Computed values

HfTi5Ge4 (P4/m); r2SCAN; atomic volume: 16 A^3/atom
Ca1 P1 Pd1 (P6<sub>3</sub>/mmc, #194); PBEsol (remark: without LO-TO splitting); ω<sub>max</sub>(Γ): 346 cm-1